Calculated properties

1. Sr<sub>2</sub>PdZn<sub>3</sub>Ga<sub>4</sub> in P-4m2: r²SCAN interband ε2 (3 eV) 9.3, interband ε2 (5 eV) 5.6
2. barium telluride (BaTe) in P6<sub>3</sub>/mmc: r2SCAN+rVV10 shifted to the HSE06 gap refractive index at 589 nm (across c) 2.50, refractive index at 589 nm (along c) 2.53; vs observed: BaTe (Fm-3m): refractive index = 2.44 (at 589 nm); BaTe (cubic, Fm-3m): refractive index = 2.44 (at 589 nm, 298 K)
3. Cu2TaF8 in P-3m1: r2SCAN+U interband ε2 (3 eV) 0.00, interband ε2 (5 eV) 0.29
4. Ca<sub>2</sub>GeS<sub>4</sub> in Fddd: r2SCAN+rVV10 distance to the next valence band 0.27 eV